- amorphous InGaZnO4, Zn atom (bonded to 4 O; to 5 O without the defect; 2.33 Å from the defect) at an O vacancy holding one H (charge +1; as H on metal; the missing O was bonded to 1 In and 2 Zn; nearest metals Zn at 2.0 Å, In at 2.1 Å, Zn at 2.3 Å, Ga at 2.8 Å and Ga at 3.0 Å): DFT (r2SCAN) (remark: such values missed their lab check; a learned potential made the glass) ⁶⁷Zn quadrupole coupling C_Q (eQV_zz/h) -15.8 MHz, electric-field-gradient (EFG) asymmetry η 0.74
- amorphous In-Ga-Zn oxide (In:Ga:Zn = 3:1:2), Zn atom (bonded to 4 O; 2.42 Å from the defect) at an O vacancy (charge +2; the missing O was bonded to 1 In, 1 Ga and 2 Zn; nearest metals Ga at 1.9 Å, In at 2.4 Å, Zn at 2.4 Å, Zn at 2.9 Å and Zn at 3.0 Å): LAK on r2SCAN geometries (remark: such values missed their lab check; a learned potential made the glass; includes a lasting rearrangement of the glass; the sign means little, as η is near 1) ⁶⁷Zn quadrupole coupling C_Q (eQV_zz/h) -27.1 MHz
- amorphous gallium-zinc oxide (1:5 Ga:Zn), Zn atom (bonded to 4 O; 3.73 Å from the defect) at an O vacancy (charge 0; the missing O was bonded to 4 Zn; nearest metals Zn at 1.5 Å, Zn at 1.6 Å, Zn at 2.3 Å, Zn at 2.4 Å and Zn at 3.6 Å): DFT (r2SCAN) (remark: such values missed their lab check; a learned potential made the glass) ⁶⁷Zn quadrupole coupling C_Q (eQV_zz/h) 16.4 MHz, electric-field-gradient (EFG) asymmetry η 0.85
- In-Ga-Zn oxide (amorphous, 5:1:6 metal atomic ratio), Zn atom (bonded to 4 O at 1.90 to 1.99 Å), defect-free, quenched sample 2: LAK on r2SCAN geometries (remark: such values missed their lab check; a learned potential made the glass) ⁶⁷Zn quadrupole coupling C_Q (eQV_zz/h) -14.6 MHz
- In-Ga-Zn oxide (amorphous, 1:1:2 metal atomic ratio), Zn atom (bonded to 4 O; 3.08 Å from the defect) at interstitial H (charge -1; as a hydroxyl; nearest metals Zn at 2.4 Å, Zn at 2.5 Å, Zn at 2.6 Å, In at 2.8 Å and Zn at 3.1 Å): LAK on r2SCAN geometries (remark: such values missed their lab check; a learned potential made the glass; it may ionize in a larger cell; metals trap two of the electrons, and in HSE06 such forms are almost never as stable as charge +1) ⁶⁷Zn quadrupole coupling C_Q (eQV_zz/h) 15.1 MHz
- amorphous indium-zinc oxide (1:2 In:Zn), Zn atom (bonded to 4 O at 1.90 to 2.15 Å), defect-free, quenched sample 2: r2SCAN with semicore states (remark: such values missed their lab check; a learned potential made the glass) ⁶⁷Zn quadrupole coupling C_Q (eQV_zz/h) 26.5 MHz
- amorphous Ga-Zn oxide (Ga:Zn = 1:2), Zn atom (bonded to 4 O; 3.90 Å from the defect) at an O vacancy (charge 0; the missing O was bonded to 1 Ga and 2 Zn; nearest metals Zn at 1.4 Å, Ga at 1.5 Å, Zn at 2.2 Å, Ga at 3.2 Å and Ga at 3.5 Å): HSE06 on r2SCAN geometries (remark: such values missed their lab check; a learned potential made the glass) ⁶⁷Zn quadrupole coupling C_Q (eQV_zz/h) 30.8 MHz
- In-Ga-Zn oxide (amorphous, 1:1:4 metal atomic ratio), Zn atom (with a share of the trapped electrons; neighbours O at 1.91, 1.92, 1.97 and 2.17 Å; nearest metal Zn at 2.74 Å; 2.82 Å from the defect) at an O vacancy (charge 0; the missing O was bonded to 4 Zn; nearest metals Zn at 1.5 Å, Zn at 1.8 Å, Zn at 1.9 Å, Zn at 2.8 Å and Zn at 3.3 Å): DFT (r2SCAN) (remark: such values missed their lab check; a learned potential made the glass) ⁶⁷Zn quadrupole coupling C_Q (eQV_zz/h) 30.9 MHz, electric-field-gradient (EFG) asymmetry η 0.72
- In-Ga-Zn oxide (amorphous, 1:3:2 metal atomic ratio), Zn atom (bonded to 4 O at 1.90 to 2.00 Å), defect-free, quenched sample 3: HSE06 on r2SCAN geometries (remark: such values missed their lab check; a learned potential made the glass) ⁶⁷Zn quadrupole coupling C_Q (eQV_zz/h) 19.1 MHz
- amorphous indium-zinc oxide (1:3 In:Zn), Zn atom (bonded to 4 O at 1.90 to 2.04 Å) (the higher in coupling of 2 such), defect-free, quenched sample 2: LAK on r2SCAN geometries (remark: such values missed their lab check; a learned potential made the glass) ⁶⁷Zn quadrupole coupling C_Q (eQV_zz/h) 18.7 MHz
- In-Ga-Zn oxide (amorphous, 2:2:1 metal atomic ratio), Zn atom (bonded to 4 O at 1.90 to 2.18 Å), defect-free, quenched sample 5: LAK on r2SCAN geometries (remark: such values missed their lab check; a learned potential made the glass) ⁶⁷Zn quadrupole coupling C_Q (eQV_zz/h) -20.5 MHz
- In-Ga-Zn oxide (amorphous, 1:3:6 metal atomic ratio), Zn atom (bonded to 4 O at 1.86 to 2.11 Å), defect-free, quenched sample 1: HSE06 on r2SCAN geometries (remark: such values missed their lab check; a learned potential made the glass) ⁶⁷Zn quadrupole coupling C_Q (eQV_zz/h) 27.9 MHz
- amorphous gallium-zinc oxide (1:1 Ga:Zn), Zn atom (bonded to 4 O; 3.50 Å from the defect) at an O vacancy holding one H (charge +1; as H on metal; the missing O was bonded to 3 Ga; nearest metals Ga at 1.7 Å, Ga at 2.0 Å, Ga at 2.7 Å, Zn at 3.2 Å and Zn at 3.2 Å): DFT (r2SCAN) (remark: such values missed their lab check; a learned potential made the glass) ⁶⁷Zn quadrupole coupling C_Q (eQV_zz/h) 16.1 MHz, electric-field-gradient (EFG) asymmetry η 0.70
- amorphous indium-zinc oxide (1:1 In:Zn), Zn atom (bonded to 4 O; 2.66 Å from the defect) at interstitial H (charge -1; as H on metal; nearest metals Zn at 1.6 Å, In at 1.9 Å, Zn at 2.4 Å, Zn at 2.7 Å and In at 2.8 Å): LAK on r2SCAN geometries (remark: such values missed their lab check; a learned potential made the glass; usually not the lowest form at this charge; the sign means little, as η is near 1) ⁶⁷Zn quadrupole coupling C_Q (eQV_zz/h) -15.9 MHz
- In-Ga-Zn oxide (amorphous, 4:2:3 metal atomic ratio), Zn atom (bonded to 4 O; 2.51 Å from the defect) at interstitial H (charge +1; as a hydroxyl; nearest metals Zn at 2.5 Å, Zn at 2.7 Å, Zn at 2.8 Å, In at 2.9 Å and Ga at 3.6 Å): HSE06 on r2SCAN geometries (remark: such values missed their lab check; a learned potential made the glass) ⁶⁷Zn quadrupole coupling C_Q (eQV_zz/h) 25.9 MHz
- In-Ga-Zn oxide (amorphous, 2:1:1 metal atomic ratio), Zn atom (bonded to 4 O; 3.41 Å from the defect) at interstitial H (charge -1; as a hydroxyl; nearest metals Ga at 2.3 Å, Ga at 2.4 Å, Zn at 2.6 Å, Zn at 2.6 Å and Zn at 2.6 Å): LAK on r2SCAN geometries (remark: such values missed their lab check; a learned potential made the glass; it may ionize in a larger cell; metals trap two of the electrons, and in HSE06 such forms are almost never as stable as charge +1; the sign means little, as η is near 1) ⁶⁷Zn quadrupole coupling C_Q (eQV_zz/h) -17.2 MHz
- amorphous In-Ga-Zn oxide (In:Ga:Zn = 5:1:3), Zn atom (bonded to 3 O; to 4 O without the defect; 1.81 Å from the defect) at an O vacancy (charge 0; the missing O was bonded to 1 Ga and 2 Zn; nearest metals Ga at 1.6 Å, Zn at 1.7 Å, Zn at 1.8 Å, In at 3.0 Å and Ga at 3.4 Å): HSE06 on r2SCAN geometries (remark: such values missed their lab check; a learned potential made the glass) ⁶⁷Zn quadrupole coupling C_Q (eQV_zz/h) -24.8 MHz
- In-Ga-Zn oxide (amorphous, 2:1:3 metal atomic ratio), Zn atom (bonded to 4 O at 1.94 to 2.21 Å), defect-free, quenched sample 1: HSE06 on r2SCAN geometries (remark: such values missed their lab check; a learned potential made the glass) ⁶⁷Zn quadrupole coupling C_Q (eQV_zz/h) 28.7 MHz
- amorphous indium-zinc oxide (2:1 In:Zn), Zn atom (bonded to 4 O; to 5 O without the defect; 3.92 Å from the defect) at an O vacancy (charge +2; the missing O was bonded to 3 In; nearest metals In at 2.1 Å, In at 2.6 Å, In at 3.4 Å, In at 3.5 Å and In at 3.5 Å): LAK on r2SCAN geometries (remark: such values missed their lab check; a learned potential made the glass) ⁶⁷Zn quadrupole coupling C_Q (eQV_zz/h) 15.3 MHz
- amorphous In-Ga-Zn oxide (In:Ga:Zn = 1:2:1), Zn atom (bonded to 3 O; to 4 O without the defect; 2.06 Å from the defect) at an O vacancy holding two H (charge +2; as one H on metal and a hydroxyl; the missing O was bonded to 1 Ga and 3 Zn; nearest metals Zn at 1.8 Å, Zn at 1.9 Å, Zn at 2.1 Å, Ga at 2.4 Å and In at 3.4 Å): LAK on r2SCAN geometries (remark: such values missed their lab check; a learned potential made the glass; the sign means little, as η is near 1) ⁶⁷Zn quadrupole coupling C_Q (eQV_zz/h) 40.6 MHz
- amorphous indium-zinc oxide (1:5 In:Zn), Zn atom (bonded to 5 O; 2.50 Å from the defect) at interstitial H (charge -1; as a hydroxyl; nearest metals Zn at 2.4 Å, Zn at 2.5 Å, Zn at 2.5 Å, Zn at 2.5 Å and Zn at 2.6 Å): DFT (r2SCAN) (remark: such values missed their lab check; a learned potential made the glass; it may ionize in a larger cell; metals trap two of the electrons, and in HSE06 such forms are almost never as stable as charge +1) ⁶⁷Zn quadrupole coupling C_Q (eQV_zz/h) 16.9 MHz, electric-field-gradient (EFG) asymmetry η 0.68